Computed values

According to r2SCAN+rVV10, the reaction Ge-Ge + H2O → Ge-OH + H-Ge of one molecule with one Ge-Ge bond in amorphous phase of GeSe (one 2.59 Å Ge–Ge bond selected for low transition-state and low product energies, attacked Ge with 2 Se and 1 Ge neighbours, leaving Ge with 3 Se and 1 Ge neighbours at 107°, 116° and 122° to the bond) (remark: this method missed its lab check on reaction energies; a learned potential made the glass) has a product-state energy with the free molecule plus empty glass as the zero of energy (negative = more stable) of 0.12 eV. At the RPBE//rev-vdW-DF2 level, the reaction Al(CH3CH(CH2)CH3)(MeCp)* → Al(CH3CH(CH2)CH3)* + (MeCp)* on Al-terminated D023-ZrAl3(110) (remark: this method puts whole depositions too far uphill) shows an energy change of the surface reaction, each species adsorbed on its own of -0.43 eV. At the rev-vdW-DF2 level, the reaction Pt(CH2CHCH2)2* + O* → Pt(CH2CHCH2)(CH2CCH2)* + OH* on Pt(111) (remark: this method puts whole depositions too far uphill) shows an energy change of the surface reaction, each species adsorbed on its own of 0.04 eV. According to r2SCAN+rVV10, the reaction SiH2Cl* → SiH2* + Cl* (decomposition of an adsorbed fragment; the group's Cl moves to a surface Ge atom that is three or more bonds from its site, and its Si atom bonds to a surface Ge atom that is two bonds from its site) at the two atoms of one dimer (Ge-SiH2Cl and Ge-Cl) on otherwise clean Ge(001)-2×1, strained by −3.0% in its plane (2.41 nm² cell) (remark: not checked against measurements; the reference surface relaxed to a lower form) has an E_rxn to the product, at the best site located of -0.05 eV. At the rev-vdW-DF2 level, the reaction IrCp(CO)* → Ir(Cp)* + CO* on Ir(100) (remark: this method puts whole depositions too far uphill; an adsorbate's ring lies on the surface, and has nearly left its metal) shows an energy change of the surface reaction, each species adsorbed on its own of -0.32 eV. According to RPBE//rev-vdW-DF2, the reaction MoH2Cp2* + O* → MoH2(Cp)* + cyclo[CH(O)CHCHCHCH]* on Mo(110) (remark: this method puts whole depositions too far uphill; an adsorbate's ring lies on the surface, and has nearly left its metal) has an energy change of the surface reaction, each species adsorbed on its own of 0.97 eV. At the rev-vdW-DF2//r2SCAN+rVV10 level, the etch step (*NH)(*O)SiF2 + HF(g) + NH3(g) → (*NH)SiF3 + *OH + NH3(g) (HF breaking the Si-O back bond, with NH3 as the proton's relay; once the site has reacted with 1 HF) on amorphous Si2N2O terminated with 1.7 NH2, 3.4 OH and 3.4 NH groups per nm² (at the Si whose 1.62 Å bond ruptures, initially bound to F at 1.58 and 1.60 Å, O at 1.62 Å and N at 1.68 Å, lateral cell area 1.18 nm²) (remark: not checked against measurements; its edge-sharing tetrahedra may be unusually reactive; one patch of a glass that a learned potential made; one site of one small amorphous model; the surface is metastable, as it has a lower form) shows a net energy change from isolated reactants to isolated products of -0.46 eV and an energy of reaction from infinitely separated reactants to surface-bound products prior to desorption of -0.66 eV. At the HSE06-D3(BJ)//r2SCAN+rVV10 level, the etch step (*Si)2(*SiF)SiF → the surface without it + SiF2(g) (SiF2 leaving, with its neighbour's F; doped with As; As in place of a subsurface Si, two bonds from the site) on Si(100)-(2×1), with one F on each dimer atom (1.18 nm² cell) (remark: r2SCAN+rVV10 missed its lab check on desorption; a state is metallic, and so sensitive to the k-mesh; for the first to leave a perfect terrace; for very heavy doping, and the dopant's effect is uncertain by about 0.1 eV; its electronic state is in doubt) shows an energy change on reaction to the separated products of 4.30 eV. According to ωB97M-V//r2SCAN+rVV10, the etch step (*N)2(*NH)Si(NH2) + HF(g) + MeOH(g) → (*N)2(*NH)SiF + CH3OH(g) + NH3(g) (HF replacing NH2, with MeOH as the proton's relay) on NH2/NH-terminated β-Si3N4(0001) (6.0 and 6.0 nm⁻², respectively) (1.50 nm² slab cell) (remark: not checked against measurements) has an energy of reaction between the separated reactants and the separated products of -0.99 eV, an energy change from the separated reactants to the products as adsorbed, desorption not included of -1.78 eV and a total desorption energy of both gaseous products of 0.79 eV. At the RPBE//r2SCAN+rVV10 level, the etch step *Al + *NH2 + HCl(g) → *Al-Cl + NH3(g) (HCl turning NH2 into NH3; once the site has reacted with 1 HCl) on AlN(10-10), with one NH2 on each top Al and one H on each top N (0.93 nm² cell) (remark: not checked against measurements; includes the relief of any strain from the step before) shows a net energy change from isolated reactants to isolated products of 0.77 eV and an energy of reaction from infinitely separated reactants to surface-bound products prior to desorption of 3.46 eV. According to rev-vdW-DF2 on r2SCAN+rVV10 geometries, the reaction Na-O + HF → Na-F + H-O of one molecule with one Na-O bond in amorphous phase of Na2Si2O5 (at one 2.24 Å bond picked as typical, with the attacked Na bonded to 5 O, and the leaving O to 1 Si and 4 Na at angles of 96°, 99°, 101° and 170° to the bond) (remark: the same calculation in r2SCAN+rVV10 missed its lab check on reaction energies; a learned potential made the glass; other bonds change too; the search is unsure in glasses with a metal; the molecule falls apart with no barrier; the attacked bond doesn't fully break) has a product-state energy with the free molecule plus empty glass as the zero of energy (negative = more stable) of -0.65 eV. At the rev-vdW-DF2 level, the reaction CH2CH(CH2)O* + O* → CH2CH(CH)O* + OH* on Rh(100) (remark: not checked against measurements) shows an energy change of the surface reaction, each species adsorbed on its own of 0.09 eV. According to ωB97M-V//r2SCAN+rVV10, the ligand transfer O* + BF3 → O-BF2* + F*, which hands F to a top Zr atom (originally bonded to 6 O) on bare monoclinic ZrO2(-111) (1.33 nm² cell) (remark: not checked against measurements; the ligand ends on another atom) has an energy change from the separated reactants to the product of -2.26 eV and a product energy relative to the isolated reactants, at the most favourable site found of -2.47 eV. According to RPBE//rev-vdW-DF2, HCOOH* → CHOH* + O* on Ru(10-15) with 1.2 nm⁻² of preadsorbed 1,3-cyclohexadiene (1.69 nm² cell, chd: 1,3-cyclohexadiene) (remark: not checked against measurements) has an energy change of the surface reaction, each species adsorbed on its own of -0.81 eV. According to PBE0-D3(BJ) on r2SCAN+rVV10 geometries, the reaction Si-O + HF → Si-F + H-O of one molecule with one Si-O bond in amorphous phase of CaMgSi2O6 (at one 1.91 Å bond selected for low product energy, attacked Si coordinated by 5 O, leaving O by 2 Si and 1 Mg, its other bonds at 93° and 138° to the breaking bond) (remark: the same calculation in r2SCAN+rVV10 missed its lab check on reaction energies; a learned potential made the glass; other bonds change too; the search is unsure in glasses with a metal; the molecule splits at another bond first) has a product-state energy with the free molecule plus empty glass as the zero of energy (negative = more stable) of -1.27 eV. At the RPBE//rev-vdW-DF2 level, the reaction Mo((CH3)3CN)(N(CH3)2)2* → Mo((CH3)3CN)(N(CH3)2)* + N(CH3)2* on Mo/Si-terminated tetragonal MoSi2(110) (remark: this method puts whole depositions too far uphill) shows an energy change of the surface reaction, each species adsorbed on its own of -0.18 eV. At the rev-vdW-DF2 level, Ni(PF3)2* decomposition to Ni(PF3)* + PF3* on an Ni-terminated δ-Ni2Si(100) slab with axes labelled so that b < a < c (remark: this method puts whole depositions too far uphill) shows an energy change of the surface reaction, each species adsorbed on its own of -0.97 eV. According to rev-vdW-DF2, cleavage of SiH3CH3* into SiH2CH3* and H* on CsCl-structured RuSi(110) with Ru/Si termination and 7.2 preadsorbed Cl per nm² (slab cell with a surface area of 0.97 nm²) (remark: not checked against measurements; the layer rearranges into a higher form than its reference, and a lower one may exist; the surface itself rearranges) has an energy change of the surface reaction, each species adsorbed on its own of 0.10 eV. At the r2SCAN on r2SCAN+rVV10 geometries level, the reaction Si-O + H2O → Si-OH + H-O of one molecule with one Si-O bond in amorphous TiSi2O6 (at one 1.66 Å bond picked for a low transition state, with the attacked Si bonded to 4 O, and the leaving O to 1 Si and 1 Ti at an angle of 142° to the bond) (remark: the same calculation in r2SCAN+rVV10 missed its lab check on reaction energies; a learned potential made the glass; other bonds change too; the search is unsure in glasses with a metal; counted from a lower form of the glass) shows a product-state energy with the free molecule plus empty glass as the zero of energy (negative = more stable) of -0.53 eV. According to rev-vdW-DF2//r2SCAN+rVV10, the reaction O-H* + O-SiH3* → (O)2SiH2* + H2 (later ligand exchange; following O-H* + SiH3(NiPr2) → O-SiH3* + HNiPr2; the grafted Si is bonded to one O of the surface) on hydroxylated α-Al2O3(0001), with 15.3 bridging OH per nm² (1.37 nm² cell) (remark: not checked against measurements) has a ΔEr at the best site identified, products at infinite separation of -0.34 eV. According to r2SCAN+rVV10//rev-vdW-DF2, the reaction SiH2SiH2* → 2 SiH2* on Si-terminated ZrSi2(021) (axes c < a < b) (remark: not checked against measurements) has an energy change of the surface reaction, each species adsorbed on its own of 0.21 eV. According to r2SCAN+rVV10//rev-vdW-DF2, the reaction HfHCpCl2* → HfCpCl2* + H* on Hf/N-terminated HfN(100) (remark: this method puts whole depositions too far uphill) has an energy change of the surface reaction, each species adsorbed on its own of 0.72 eV. According to rev-vdW-DF2 on r2SCAN+rVV10 geometries, the reaction Si-OH + HBr → Si-Br + H2O of one molecule with one Si-OH bond in a-SiO2 with OH:Si = 1:6 (Si36O75H6 cell) (single typical site, bond length 1.61 Å, target Si coordination: 4 O, leaving O coordination: 1 H and 1 Si, angle to the bond at O: 125°) (remark: the same calculation in r2SCAN+rVV10 missed its lab check on reaction energies; the glass is a bond-switching model) has a reaction energy E_rxn (w.r.t. the isolated molecule and bare glass, by-product outgassed, negative if downhill) of 0.49 eV. At the RPBE//r2SCAN+rVV10 level, the reaction C2H5* + H* → C2H6(g) (recombinative desorption) at two top atoms that face each other across a trough (In-C2H5 and N-H) on InN (10-10) surface, otherwise clean (in-plane supercell area 1.61 nm²) (remark: not checked against measurements) shows a reaction energy including product desorption of 0.64 eV, an E_rxn, adsorbed final state, no desorption of 0.82 eV and a desorption energy of the gaseous product of -0.18 eV. According to ωB97M-V//r2SCAN+rVV10, the reaction OH* + H2O2 → OOH* + H2O (surface group's replacement) on hydroxylated wurtzite ZnO(0001), OH_br density = 5.6 nm⁻² (br = bridging) (in-plane supercell area 1.08 nm²) (remark: not checked against measurements; the polar slab has an unscreened field; the product isn't quite the equation's) has an E(separated products) − E(separated reactants) of -0.58 eV, an E_rxn with the gaseous product still adsorbed, relative to the separated reactants of -1.51 eV and a desorption energy of the gaseous product of 0.93 eV. At the r2SCAN+rVV10//rev-vdW-DF2 level, the reaction SiH3Cl* → SiH3* + Cl* on Si-terminated CoSi2(111) precovered with 1.8 PF3 per nm² (1.12 nm² cell) (remark: not checked against measurements) shows an energy change of the surface reaction, each species adsorbed on its own of -0.81 eV. At the PBE0-D3(BJ) on r2SCAN+rVV10 geometries level, the reaction Sr-O + H2 → Sr-H + H-O of one molecule with one Sr-O bond in amorphous SrTiO3 (mean over 3 typical bonds) (remark: the same calculation in r2SCAN+rVV10 missed its lab check on reaction energies; a learned potential made the glass; the search is unsure in glasses with a metal; reducing the cations instead may be far more favourable; many such bonds gave no path; at some sites the attacked bond doesn't fully break) shows a product-state energy with the free molecule plus empty glass as the zero of energy (negative = more stable) of 1.05 eV. At the rev-vdW-DF2 level, the reaction tmm* → CH2C(CH)CH2* + H* on Al/Ru-terminated RuAl(110) (tmm: trimethylenemethane) (remark: not checked against measurements) shows an energy change of the surface reaction, each species adsorbed on its own of 0.00 eV. At the r2SCAN+rVV10 level, the reaction Si-O + H2 → Si-H + H-O of one molecule with one Si-O bond in amorphous SiOₓ with x = 1.5 (modelled as Si44O66) (lowest found in a search over such bonds) (remark: this method missed its lab check on reaction energies; the glass is a bond-switching model) shows a product-state energy with the free molecule plus empty glass as the zero of energy (negative = more stable) of 0.60 eV. At the rev-vdW-DF2 level, the surface reaction CHCCC(ads) → CCCC(ads) + H(ads) on ScSi(010) with mixed Sc/Si termination (c < a < b) (remark: not checked against measurements) shows an energy change of the surface reaction, each species adsorbed on its own of 0.10 eV. According to r2SCAN+rVV10//rev-vdW-DF2, the elementary step SiHN(CH2CH(CH3)(O))(CH3)2* → SiH* + dmap* over Ni(111) (dmap: 1-dimethylamino-2-propoxide) (remark: not checked against measurements) has an energy change of the surface reaction, each species adsorbed on its own of -0.50 eV. According to rev-vdW-DF2//r2SCAN+rVV10, the reaction CH3* + H* → CH4(g) (recombinative desorption) at two bonded surface atoms (Ga-CH3 and As-H) on otherwise clean GaAs(110), strained by −1.5% in its plane (1.31 nm² cell) (remark: not checked against measurements) has a reaction energy including product desorption of -0.33 eV, an E_rxn, adsorbed final state, no desorption of -0.46 eV and a desorption energy of the gaseous product of 0.13 eV.